Computed values

We ran HSE06 ΔSCF on r2SCAN+rVV10 geometries on a Cl atom (bonded to Si; Cl-Si 2.16 Å) of intact adsorbed Si2Cl6 on bare monoclinic HfO2(001) (coverage 0.95 per nm²) (remark: its lab check passed, but had no case like this; the surface is metastable, as it has a lower form; at best metastable, as a reacted form is lower) and found that its Cl 2p3/2 core ionization energy (relative to the vacuum level of the surface with no adsorbate, calibrated using one experimental peak) is 203.47 eV.
When CdTe (space group F-43m) doped with 4.5×10²⁰ cm⁻³ Sb occupying 3.12% of the Te sublattice (non-SOC calculation, ordered array of charge-neutral dopants, undoped r2SCAN+rVV10 cell parameters) is calculated with DFT (r2SCAN) (remark: not checked against measurements; the mass is rough, as the band is strongly mixed), the carrier group velocity at the Fermi surface divided by that of the pristine host band, corrected for the array's zone folding is 0.99.
We ran optB88-vdW//rev-vdW-DF2 on the reaction CH2CHO* → CH2CO* + H* on Pt(111) (remark: the same calculation in rev-vdW-DF2 missed its lab check) and found that its reaction barrier measured from the adsorbed reactant is 0.38 eV.
When an O atom (bonded to 4 In; 3.99 Å from the defect) at an O vacancy holding one H (charge +1; as H on metal; the missing O was bonded to 4 In; nearest metals In at 2.2 Å, In at 2.4 Å, In at 2.6 Å, In at 2.7 Å and Ga at 2.9 Å) in a-In-Ga-O (cation ratio In:Ga = 3:1) is calculated with LAK on r2SCAN geometries (remark: such values missed their lab check; a learned potential made the glass), the C_Q(¹⁷O) is -2.59 MHz.
We ran r2SCAN ΔSCF on an O atom (neighbours Zn at 1.98 Å (which has 5 O), In at 2.14 Å (6 O), In at 2.22 Å (4 O), In at 2.35 Å (6 O); 3.53 Å from the defect) at an O vacancy (charge 0; the missing O was bonded to 1 In, 1 Ga and 1 Zn; nearest metals In at 1.8 Å, Ga at 2.0 Å, Zn at 2.2 Å, In at 3.3 Å and In at 3.5 Å) in amorphous 2:3:1 indium-gallium-zinc oxide (remark: not checked against measurements; a learned potential made the glass; includes a lasting rearrangement of the glass) and found that its O 1s XPS binding energy shift vs. the mean over O atoms in the defect-free film is -0.46 eV.
We ran r2SCAN with half a core hole on an O atom (neighbours In at 2.03 Å (which has 5 O), In at 2.09 Å (6 O), In at 2.12 Å (5 O)) in a-In-Ga-O (cation ratio In:Ga = 1:1) (quenched structure 5, no defects, broadening of 1 eV, energy axis shifted so the ZnO peak matches experiment) (remark: not checked against measurements; a learned potential made the glass) and found that its O K-edge XAS peak cross-section (1st of 4 peaks) is 0.94 Mb, its peak absorption cross section at the oxygen K edge (2nd peak out of 4) is 0.95 Mb, its O K-edge XAS peak height (absolute cross section, 3rd of 4 peaks) is 0.76 Mb and its oxygen K-edge X-ray absorption cross section at peak 4 of 4 is 0.47 Mb.
We ran B2GP-PLYP-D3(BJ)//ωB97X-D3(BJ) on the gas-phase dissociative ionization e⁻ + AsMe2(SiMe3) → AsMe(SiMe3) + CH3⁺ + 2 e⁻ (remark: not checked against measurements) and found that its thermochemical onset at 0 K is 12.39 eV.
We ran RPBE//r2SCAN+rVV10 on the reaction O-H* + Zn(acac)2 → O-Zn(acac)* + Hacac (first ligand exchange) on hydroxylated (0001) surface of wurtzite-type ZnO, bearing 5.6 bridging OH groups per square nanometre (slab model with a 1.08 nm² lateral cell) (remark: r2SCAN+rVV10 missed its lab check on barriers; the polar slab has an unscreened field) and found that its effective energy barrier including the desorption step (largest climb from any state to any later state) is 1.37 eV.
When gaseous Sc(OH)(OiPr)2 (name: hydroxodiisopropoxoscandium) is calculated with r2SCAN-D4//ωB97X-D3(BJ) (remark: not checked against measurements), the VIE is 8.50 eV, the adiabatic ionization energy is 8.39 eV, the adiabatic electron affinity (AEA) is 0.42 eV and the vertical electron detachment energy of the anion is 0.64 eV.
When cleavage along the (101) plane of zirconium oxide ZrO2 in P42/nmc (tetragonal structure, oxygen-terminated on both sides of a cut between layers 1.17 Å apart, with a 3.60 × 12.70 Å reconstruction cell) is calculated with HSE06 on r2SCAN geometries (remark: not checked against measurements), the relaxed cleavage energy (sum over both faces, most stable structure found in r2SCAN) is 2.30 J/m2.
When an O atom (bonded to 1 In and 3 Zn; 4.00 Å from the defect) at interstitial H (charge +1; as a hydroxyl; nearest metals Zn at 2.2 Å, Zn at 2.3 Å, Zn at 2.5 Å, Zn at 2.8 Å and Zn at 2.9 Å) in a-In-Zn-O (cation ratio In:Zn = 1:5) is calculated with DFT (r2SCAN) (remark: such values missed their lab check; a learned potential made the glass), the C_Q(¹⁷O) is 3.31 MHz and the quadrupolar asymmetry parameter η_Q is 0.75.
We ran LAK on r2SCAN geometries on a Ga atom (neighbours O at 1.86, 1.87 and 1.89 Å; H at 1.60 Å; nearest metal Zn at 2.92 Å; 1.6 Å from the defect) at an O vacancy holding one H (charge -1; as H on metal; the missing O was bonded to 2 Ga and 2 Zn; nearest metals Ga at 1.8 Å, Zn at 2.2 Å, Ga at 2.4 Å, Zn at 3.3 Å and Ga at 3.6 Å) in amorphous 1:3:2 indium-gallium-zinc oxide (remark: such values missed their lab check; a learned potential made the glass; metals trap two of the electrons, and in HSE06 such forms are almost never as stable as charge +1) and found that its quadrupole interaction constant C_Q of the ⁷¹Ga nucleus is 14.5 MHz and its quadrupolar asymmetry parameter η_Q is 0.57.
When Zn_In–N_O in c-In2O3 (lowest-energy configuration for each charge state) is calculated with hybrid DFT (HSE06) (remark: not checked against measurements), the shift of the defect formation energy on -1.5% hydrostatic volume change, q = +4, Fermi level pinned at the valence band maximum is 263 meV, the shift of the defect formation energy on +1.5% hydrostatic volume change, q = +4, Fermi level pinned at the valence band maximum is -272 meV, the ΔE_f at -2% biaxial strain in the (001) plane, lowest-energy defect orientation, q = +4, E_F = E_VBM is 368 meV, the ΔE_f at +2% biaxial strain in the (001) plane, lowest-energy defect orientation, q = +4, E_F = E_VBM is -344 meV, the ΔE_form (-1% strain, uniaxial stress ∥ [110], q = +4, E_F at VBM, most stable orientation) is 37 meV and the ΔE_form (+1% strain, uniaxial stress ∥ [110], q = +4, E_F at VBM, most stable orientation) is -89 meV.
When an O atom (bonded to 1 In and 2 Ga at 1.84 to 2.36 Å) in amorphous In-Ga oxide (In:Ga = 1:5) (defect-free, quenched sample 5) is calculated with HSE06 on r2SCAN geometries (remark: such values missed their lab check; a learned potential made the glass), the C_Q(¹⁷O) is 4.18 MHz.
When Na on Zn's site in MgZnSe2 in P-4m2 (an ordered alloy) is calculated with DD-RSH-CAM (remark: a charge may not be stable; a lower state may be missing; this method missed its lab check), the trap level E_t − E_v (2+/+) is 0.10 eV and the trap depth E_c − E_t (2+/+) is 3.65 eV.
We ran binary-encounter-Bethe (BEB) theory on G0W0 levels//ωB97X-D3(BJ) on gaseous SiMe3(StBu) (name: (tert-butanethiolato)trimethylsilane) (remark: not checked against measurements) and found that its total EI cross section (10 eV) is 0.311 Å², its total EI cross section (12 eV) is 1.37 Å², its total EI cross section (15 eV) is 4.45 Å², its total EI cross section (20 eV) is 11.4 Å², its total EI cross section (30 eV) is 21.1 Å² and its total EI cross section (50 eV) is 28.2 Å².